{"formula": "uncharged aqueous species [Ce(C2H3O2)3(H2O)4]", "case": "distorted tricapped trigonal prismatic, doublet, ligand bound by 5 carboxyl O; ligand, in any protonation state: acetate", "xc": "B3LYP-D4/C-PCM with no outer waters", "Ce–O(carboxy) bond length, shortest [Å]": 2.443, "length of the longest cerium–carboxyl oxygen bond [Å]": 2.630, "shortest Ce–OH2 bond length [Å]": 2.597, "Ce–H2O bond length (max) [Å]": 2.674}